We ran r²SCAN+D3(BJ) on the Vac$_{\mathrm{Ti}}^{0}$ defect in Zr$_{2}$Ti$_{2}$VN$_{5}$ (R-3m, No. 166) (40-atom cell, from the pure elements) and found that its ΔE$_{f}$ is 3.53 eV.
When a neutral Sn-on-Se antisite in AgSn2TeSe3 (R-3m) (28-atom cell, from the pure elements) is calculated with PBEsol, the ΔE$_{f}$ is 0.93 eV.